First-principles data

Formula, Case, Functional, Average Gd–N bond length [Å], Average Gd–C bond length [Å], Closest intermolecular C···H contact [Å], Closest approach of hydrogen atoms in different molecules [Å], Closest approach of carbon atoms in different molecules [Å]
solid Gd(C13H28N3)(C5H5)2 (C13H28N3 has SMILES CC(C)N=C([N-]C(C)C)N(C(C)C)C(C)C), "hypothetical molecular crystal, P21/c, primitive cell containing 4 f.u., structure prototype: the Y analog", rev-vdW-DF2, 2.354, 2.690, 2.63, 2.20, 3.60